First-principles data

| Formula | Case | Functional | Remark | Result |
|---|---|---|---|---|
| Be/Hf co-substituted wurtzite AlN with cation-site fractions of 4.17% Be and 4.17% Hf | 0 GPa, Al44Be2Hf2N48 quasirandom supercell, single configuration, one polar domain | DFT (PBEsol) | not checked against measurements | elastic constant C11 360 GPa; elastic constant C12 136 GPa; elastic constant C13 113 GPa; elastic constant C33 325 GPa; elastic constant C44 107 GPa |
| vacancy-compensated Nd-doped Pca2₁ HfO2, Nd on 12.5% of cation sites and vacancies on 3.12% of O sites | fully relaxed, one Hf28Nd4O62 special quasirandom structure (SQS), single-domain, x_1 along the long axis and x_3 along P, with P referenced to fluorite | DFT-LDA | not checked against measurements; the polar phase is strongly distorted | elastic constant C11 359 GPa; elastic constant C22 414 GPa; elastic constant C33 404 GPa; elastic constant C23 150 GPa; elastic constant C13 121 GPa; elastic constant C12 145 GPa |
| Li/P co-substituted wurtzite GaN with cation-site fractions of 12.5% Li and 12.5% P | 0 GPa, Ga36Li6P6N48 quasirandom supercell, single configuration, one polar domain | r2SCAN+rVV10 | not checked against measurements | elastic constant C11 290 GPa; elastic constant C12 107 GPa; elastic constant C13 81 GPa; elastic constant C33 305 GPa; elastic constant C44 81 GPa |
| polar orthorhombic Hf0.5Zr0.5O2 containing Sn on 6.25% of cation sites and uncompensated V_O on 3.12% of O sites | fully relaxed, one Hf15Zr15Sn2O62 special quasirandom structure (SQS), single-domain, x_1 along the long axis and x_3 along P, with P referenced to fluorite | r2SCAN meta-GGA | not checked against measurements | elastic constant C11 326 GPa; elastic constant C22 354 GPa; elastic constant C33 357 GPa; elastic constant C23 117 GPa; elastic constant C13 92 GPa; elastic constant C12 115 GPa |
| polar orthorhombic (Pca21) ZrO2 with Ga on 6.25% of the cation sites and compensating vacancies on 1.56% of the O sites | (111) film at -1% biaxial strain, one quasi-random Zr30Ga2O63 cell, single domain, axis 1 the long one and 3 along the polarization as counted from fluorite | r2SCAN meta-GGA | not checked against measurements; the polar phase is strongly distorted | elastic constant C11 314 GPa; elastic constant C22 391 GPa; elastic constant C33 400 GPa; elastic constant C23 136 GPa; elastic constant C13 108 GPa; elastic constant C12 128 GPa |
| vacancy-compensated Mg-doped Pca2₁ Hf0.5Zr0.5O2, Mg on 3.12% of cation sites and vacancies on 1.56% of O sites | fully relaxed, one Zr16Hf15MgO63 special quasirandom structure (SQS), single-domain, x_1 along the long axis and x_3 along P, with P referenced to fluorite | r2SCAN meta-GGA | not checked against measurements | elastic constant C11 351 GPa; elastic constant C22 388 GPa; elastic constant C33 391 GPa; elastic constant C23 127 GPa; elastic constant C13 103 GPa; elastic constant C12 133 GPa |
| wurtzite AlN:O with 6.25% anion-site substitution and 2.08% of cation sites vacant for charge compensation | (0001) film at +2% biaxial strain, Al47N45O3 cell, single domain | DFT (PBEsol) | not checked against measurements | elastic constant C11 329 GPa; elastic constant C12 105 GPa; elastic constant C13 104 GPa; elastic constant C33 278 GPa; elastic constant C44 114 GPa |
| Li/P co-substituted wurtzite AlN with cation-site fractions of 16.7% Li and 16.7% P | 0 GPa, Al32Li8P8N48 quasirandom supercell, single configuration, one polar domain | r2SCAN+rVV10 | not checked against measurements | elastic constant C11 303 GPa; elastic constant C12 98 GPa; elastic constant C13 89 GPa; elastic constant C33 260 GPa; elastic constant C44 96 GPa |